DFT results

[DD-RSH-CAM] rutile magnesium difluoride, Mg-site Ir (remark: spin-orbit coupling matters here, and is left out; less sure for a partly filled d or f shell; a charge may not be stable; the host's gap may be too wide): ε(2−/−) − Ev = 12.90 eV, Ec − ε(2−/−) = 1.31 eV, ε(3−/2−) − Ev = 13.05 eV, Ec − ε(3−/2−) = 1.16 eV
[PBEsol ΔSCF on r²SCAN geometries] magnesium monoxide, Mg-site Os, charge 0, atom: O with 5 Mg at 2.05 to 2.10 Å and 1 Os at 2.18 Å, 2.2 Å from the defect (remark: such values missed their lab check): O 1s XPS chemical shift relative to the defect-free host = 0.22 eV
[r2SCAN meta-GGA] tetragonal zirconium(IV) silicate (No. 141), Si-site Be: dNN(Be–O) at q = 0 = 1.61 Å, Be displacement from the ideal lattice site, charge state 0 = 0.01 Å, dNN(Be–O) at q = -1 = 1.61 Å, Be displacement from the ideal lattice site, charge state -1 = 0.13 Å, dNN(Be–O) at q = -2 = 1.63 Å, Be displacement from the ideal lattice site, charge state -2 = 0.01 Å
[LAK on r²SCAN geometries] amorphous In-Ga-Zn oxide (In:Ga:Zn = 4:1:1), O atom (bonded to 4 In; 2.78 Å from the defect) at an O vacancy holding two H (charge +2; as one H on metal and a hydroxyl; the missing O was bonded to 4 In; nearest metals In at 2.1 Å, In at 2.3 Å, In at 2.5 Å, In at 2.6 Å and Ga at 3.3 Å) (remark: such values missed their lab check; a learned potential made the glass): ¹⁷O quadrupolar coupling constant C_Q = 1.89 MHz
[r2SCAN meta-GGA] cubic calcium difluoride, defect pair of H in an interstitial position and Ca-site Y, charge 0, atom: Y with 1 H at 2.21 Å and 8 F at 2.28 to 2.40 Å, part of the defect: net Bader charge on Y in the ground state = 2.33 e
[harmonic transition-state theory on optB88-vdW//rev-vdW-DF2] reaction Ni(tmeda)Cl2* → NiCl2* + tmeda* on Al/Ni-terminated NiAl(110) precovered with 6.1 Cl per nm², 1.64 nm² cell, tmeda: tetramethylethylenediamine (remark: the same calculation in rev-vdW-DF2 missed its lab check on clean surfaces' barriers; the barrier may be too high, as the path starts above the reactants' lowest state; the search may have missed a lower arrangement of the layer; the path may rise further; only an estimate, as no saddle converged; may be too fast, as any rise to the separated fragments isn't counted): log10 kf(200 °C) in s⁻¹ = 4.4, log10 kf(300 °C) in s⁻¹ = 5.8, log10 kf(400 °C) in s⁻¹ = 6.8
[HSE06 on r²SCAN geometries] amorphous Ga-Zn mixed oxide with a molar Ga-to-Zn ratio of 2:1, Zn atom (bonded to 4 O; 3.43 Å from the defect) at an O vacancy (charge 0; the missing O was bonded to 3 Ga; nearest metals Ga at 1.6 Å, Ga at 1.7 Å, Zn at 3.4 Å, Zn at 3.4 Å and Ga at 3.5 Å) (remark: such values missed their lab check; a learned potential made the glass; includes a lasting rearrangement of the glass): QCC C_Q for Zn-67 = -15.3 MHz
[BEEF-vdW on rev-vdW-DF2 geometries] unmodified cobalt (0001), ordered monolayer of the carboxylic acid C7HF5O2 (R-COOH → RCOO* + ½ H2, R = pentafluorophenyl), grafting density 3.17 molecules/nm², 2 per simulation cell (remark: not checked against measurements; uncertain by about 0.2 μB): coating-induced spin moment change of the ferromagnetic slab = 0.0 μB per molecule